ZrMoN2 [R-3m], +1.5% biaxial strain in the (10-10) plane, other dimensions held / PET-OMat-S (machine-learned potential) / strain-induced change in total energy: 8.711 meV/atom / average in-plane stress (tensile positive): 8.051 GPa